Calculated properties

DFT (PBEsol) predicts that a neutral In vacancy in Cs2NaInH6 (Fm-3m) (40-atom cell) (remark: doubtful: the moment doesn't fit the electron count, so bands are partly filled on this k-mesh) has a net spin magnetization integrated over the cell of 0.676 Bohr magnetons and a maximum spin magnetic moment on a single atom of 0.108 Bohr magnetons.

DFT (PBEsol) gives P<sub>Se</sub> (site 2 of 4) in Hf<sub>2</sub>SnS<sub>2</sub>Se<sub>4</sub> (P3m1) (1 in 16) (remark: doubtful) a net spin magnetization integrated over the cell of 0.401 Bohr magnetons and a maximum spin magnetic moment on a single atom of 0.106 Bohr magnetons.

r2SCAN+D3(BJ)-ATM gives Vac<sub>Al</sub><sup>0</sup> (site 1 of 2) in InAl<sub>4</sub>N<sub>5</sub> (Imm2) (50-atom cell) a net spin magnetization integrated over the cell of 3 Bohr magnetons and a maximum spin magnetic moment on a single atom of 0.543 Bohr magnetons.

r2SCAN+rVV10 gives AlFe<sub>9</sub>Si<sub>6</sub> (C2/m) (far pair) (remark: doubtful) a net spin magnetization integrated over the cell of 30.39 Bohr magnetons.